r2SCAN run on ZrIr₂Si₂ [Pbcm, No. 57] finished: computed bandgap = 0.00 eV
HSE06 run on CrGeTe2 [P4/mmm] finished: computed bandgap = 0.00 eV
HSE06 run on YBr3 [R-3] finished: computed bandgap = 5.08 eV
r2SCAN run on NaGdO₂ [I4₁/amd, No. 141] finished: computed bandgap = 4.41 eV
HSE06 run on La4N2Te3 [C2/m] finished: computed bandgap = 1.43 eV
HSE06 run on ScSeBr [Pmmn, No. 59] finished: computed bandgap = 2.31 eV
r2SCAN run on beta-Li2SO4 [P21/c] finished: computed bandgap = 6.93 eV
HSE06 run on HgCr₂O₇ [C2, No. 5] finished: computed bandgap = 3.01 eV
r2SCAN run on CoNiGa₂ [Fm3̄m, No. 225] finished: computed bandgap = 0.00 eV
r2SCAN run on RbKAl₂Ge₂ [P4mm, No. 99] finished: computed bandgap = 0.00 eV
HSE06 run on Cs₂ZnO₂ [I4/mmm, No. 139] finished: computed bandgap = 3.45 eV
HSE06 run on KSbO3 [R-3] finished: computed bandgap = 4.42 eV
r2SCAN run on BaCeN₂ [P6₃/mmc, No. 194] finished: computed bandgap = 0.95 eV
HSE06 run on Na₄Li₂SnO₅ [I4mm, No. 107] finished: computed bandgap = 4.08 eV
r2SCAN+rVV10 run on PaOI₂ [R3m, No. 160] finished: computed bandgap = 0.07 eV
HSE06 run on Ba2P7Cl [P21/m] finished: computed bandgap = 2.06 eV
r2SCAN+rVV10 run on AcPt2Pb [Pmma] finished: computed bandgap = 0.00 eV
HSE06+D3 run on YOAt [R3̄m, No. 166] finished: computed bandgap = 2.26 eV
HSE06 run on AgBe₂InTe₄ [I4̄, No. 82] finished: computed bandgap = 1.62 eV
r2SCAN run on MgCdF₄ [P2/c, No. 13] finished: computed bandgap = 5.05 eV
PBE run on Gd₃Sc₃Pd₂Ag [P6̄2m, No. 189] finished: computed bandgap = 0.00 eV
PBE run on BaIr₂ [Fd3̄m, No. 227] finished: computed bandgap = 0.00 eV
PBEsol run on NiGeTe [P2₁/c, No. 14] finished: computed bandgap = 0.00 eV
HSE06 run on Cs₂PdF₄ [I4/mmm, No. 139] finished: computed bandgap = 4.57 eV